First-principles data

Formula & System & Functional & Remark & ¹⁷O quadrupole coupling constant (C_Q) [MHz] \\
\hline
low-density non-crystalline InGaZnO$_{4}$ (mass density 4.75 g/cm³) & O atom (bonded to 2 In and 2 Zn; 2.78 Å from the defect) at an O vacancy (charge 0; the missing O was bonded to 1 In and 3 Zn; nearest metals Zn at 1.6 Å, In at 1.6 Å, Zn at 2.3 Å, Zn at 3.0 Å and Zn at 3.1 Å) & LAK on r2SCAN geometries & such values missed their lab check; a learned potential made the glass; includes a lasting rearrangement of the glass & 2.24 \\